Computed values

- Ga7P2AsSb4 (R3m): PET-OMAD-S (machine-learned potential) softest optical mode frequency at q = 0 (negative if unstable) 27.65 cm⁻¹
- picotpaulite (TlFe2S3): PBEsol+DMFT highest long-lived on-site d-electron moment in the paramagnetic (PM) phase 0.523 Bohr magnetons, largest unscreened (instantaneous) d-shell local moment 1.913 Bohr magnetons, quasiparticle mass enhancement 1/Z 1.642